Compound & Space group & System & Method & Remark & Result \\
\hline
Cs4TlCl5 & I4 & -2.4% uniaxial strain along [100] & DFT-r2SCAN & - & energy relative to the unstrained cell 1.437 meV/atom; uniaxial stress, positive in tension -0.459 GPa \\
trigonal Pb$_{2}$SnSSe$_{2}$ & P$\bar{3}$m1 & +1% biaxial strain in the (10-10) plane & BEEF-vdW & - & energy relative to the unstrained cell 1.395 meV/atom; mean in-plane stress, positive in tension 0.776 GPa \\
rhombohedral Al$_{4}$C$_{3}$ & - & +1.5% biaxial strain in the (11-20) plane & SCAN+rVV10 & - & energy relative to the unstrained cell 5.948 meV/atom; mean in-plane stress, positive in tension 5.541 GPa \\
tetragonal Si$_{5}$C$_{3}$Ge$_{2}$ & I$\bar{4}$m2 & -0.8% biaxial strain in the (001) plane & DFT-HSE06 & doubtful & energy relative to the unstrained cell 1.001 meV/atom \\
CdGa4Bi4Te & R3m & +3% biaxial strain in the (11-20) plane & DFT-r2SCAN & - & energy relative to the unstrained cell 14.83 meV/atom; mean in-plane stress, positive in tension 2.294 GPa \\
tetragonal Si$_{3}$Ge$_{2}$Sn & I$\bar{4}$m2 & -3.6% uniaxial strain along [001], other dimensions held & r²SCAN+rVV10 & - & energy relative to the unstrained cell 12.93 meV/atom; uniaxial stress, positive in tension -4.925 GPa \\
rhombohedral ordered Sc$_{0.5}$Al$_{0.5}$N & R$\bar{3}$m & +2% biaxial strain in the (0001) plane & r²SCAN-L & - & energy relative to the unstrained cell 12.71 meV/atom; mean in-plane stress, positive in tension 10.69 GPa \\
triclinic Ge$_{3}$Se$_{4}$O$_{2}$ & P1 & -2.4% biaxial strain in the (010) plane & DFT-r2SCAN & - & energy relative to the unstrained cell 5.881 meV/atom; mean in-plane stress, positive in tension -1.699 GPa \\
wurtzite AlN & P63mc & +2% uniaxial strain along [0001], other dimensions held & DFT-r2SCAN & - & energy relative to the unstrained cell 4.793 meV/atom; uniaxial stress, positive in tension 7.718 GPa \\
trigonal ordered Ga$_{0.75}$Al$_{0.25}$As$_{0.5}$Sb$_{0.5}$ & P3m1 & -2% biaxial strain in the (11-20) plane & PET-MAD-S 1.6 (machine-learned potential) & - & energy relative to the unstrained cell 8.268 meV/atom; mean in-plane stress, positive in tension -2.618 GPa \\
tetragonal ordered In$_{0.5}$Ga$_{0.5}$BN$_{2}$ & I$\bar{4}$2m & -0.8% biaxial strain in the (110) plane & DFT-r2SCAN & - & energy relative to the unstrained cell 2.267 meV/atom; mean in-plane stress, positive in tension -4.590 GPa \\
Cd2HgZnS4 & R3m & +3% uniaxial strain along [1-100] & Stillinger-Weber (force field) & - & energy relative to the unstrained cell 6.343 meV/atom; uniaxial stress, positive in tension 2.861 GPa \\
tetragonal ordered Cd$_{0.2}$Mg$_{0.8}$S$_{0.8}$Se$_{0.2}$ & I$\bar{4}$m2 & -3% biaxial strain in the (110) plane & PET-OMat-S (machine-learned potential) & - & energy relative to the unstrained cell 7.444 meV/atom; mean in-plane stress, positive in tension -1.690 GPa \\
Ta3Pd2 & I4/mmm & +1% biaxial strain in the (001) plane & r²SCAN-L & doubtful & energy relative to the unstrained cell 2.560 meV/atom \\
monoclinic Cs$_{2}$Cd$_{2}$SSe$_{2}$ & C2/m & +2% biaxial strain in the (100) plane & DFT-PBEsol & - & energy relative to the unstrained cell 3.040 meV/atom; mean in-plane stress, positive in tension 0.724 GPa \\
rhombohedral Mn & R$\bar{3}$m & -2% biaxial strain in the (0001) plane & PET-OMAD-S (machine-learned potential) & - & energy relative to the unstrained cell 15.07 meV/atom; mean in-plane stress, positive in tension -11.17 GPa \\
SrSeO4 & I41/a & -0.75% biaxial strain in the (001) plane & PET-MAD-S 1.6 (machine-learned potential) & - & energy relative to the unstrained cell 0.757 meV/atom; mean in-plane stress, positive in tension -1.195 GPa \\
tetragonal GeSi$_{2}$ & I$\bar{4}$m2 & +2.4% uniaxial strain along [001], other dimensions held & DFT-PBEsol & - & energy relative to the unstrained cell 5.264 meV/atom; uniaxial stress, positive in tension 3.357 GPa \\
rhombohedral BaBiO$_{3}$ & R$\bar{3}$ & +0.8% uniaxial strain along [0001] & r²SCAN+D3(BJ) & - & energy relative to the unstrained cell 0.429 meV/atom; uniaxial stress, positive in tension 1.040 GPa \\
tetragonal ordered Cd$_{0.2}$Mg$_{0.8}$O & I$\bar{4}$m2 & +6.75% shear strain between [001] and [100] & DFT (LDA) & - & energy relative to the unstrained cell 10.41 meV/atom; shear stress 3.997 GPa \\
trigonal InGa$_{5}$As$_{6}$ & P31m & +1.5% uniaxial strain along [11-20] & DFT-PBEsol & - & energy relative to the unstrained cell 1.708 meV/atom; uniaxial stress, positive in tension 1.555 GPa \\
CsCl-type KH & Pm$\bar{3}$m & +1.2% biaxial strain in the (001) plane & PBE0 & - & energy relative to the unstrained cell 0.904 meV/atom; mean in-plane stress, positive in tension 0.603 GPa \\
rhombohedral ordered IrPTe$_{0.75}$S$_{0.25}$ & R3 & -1.5% biaxial strain in the (0001) plane & DFT-PBEsol & - & energy relative to the unstrained cell 7.661 meV/atom; mean in-plane stress, positive in tension -4.793 GPa \\
rhombohedral BaMgS$_{2}$O$_{8}$ & R$\bar{3}$ & +2.4% biaxial strain in the (10-10) plane & DFT-PBEsol & - & energy relative to the unstrained cell 4.453 meV/atom; mean in-plane stress, positive in tension 2.265 GPa \\
trigonal YScInN$_{3}$ & P3m1 & -3% biaxial strain in the (0001) plane, other dimensions held & DFT-PBEsol & - & energy relative to the unstrained cell 36.28 meV/atom; mean in-plane stress, positive in tension -16.06 GPa \\
tetragonal ordered Mg$_{0.5}$Zn$_{0.5}$BeS$_{2}$ & P$\bar{4}$2m & +1% biaxial strain in the (001) plane & rSCAN & - & energy relative to the unstrained cell 1.149 meV/atom; mean in-plane stress, positive in tension 1.101 GPa \\
trigonal Hf$_{2}$SnS$_{2}$Se$_{4}$ & P3m1 & +2% uniaxial strain along [11-20] & r²SCAN+D3(BJ) & - & energy relative to the unstrained cell 3.555 meV/atom; uniaxial stress, positive in tension 2.283 GPa \\
orthorhombic Si$_{2}$CSn & Fmm2 & +3% biaxial strain in the (010) plane, other dimensions held & PET-OMAD-S (machine-learned potential) & - & energy relative to the unstrained cell 24.13 meV/atom; mean in-plane stress, positive in tension 6.433 GPa \\
hexagonal RbCdCl$_{3}$ & P6$_{3}$/mmc & -1.5% biaxial strain in the (10-10) plane & r²SCAN+D3(BJ)-ATM+SOC & - & energy relative to the unstrained cell 1.690 meV/atom; mean in-plane stress, positive in tension -0.660 GPa \\
LaCoH6 & R-3m & -1.5% biaxial strain in the (0001) plane, other dimensions held & DFT (LDA) & - & energy relative to the unstrained cell 2.460 meV/atom; mean in-plane stress, positive in tension -3.453 GPa \\
rhombohedral Na$_{2}$Li$_{2}$CaP$_{2}$ & R$\bar{3}$m & -0.8% uniaxial strain along [1-100] & DFT-PBEsol & - & energy relative to the unstrained cell 0.312 meV/atom; uniaxial stress, positive in tension -0.658 GPa \\
rhombohedral MgIn$_{2}$HfO$_{6}$ & R3 & -4.5% uniaxial strain along [11-20], other dimensions held & DFT-PBEsol & - & energy relative to the unstrained cell 22.20 meV/atom; uniaxial stress, positive in tension -13.38 GPa \\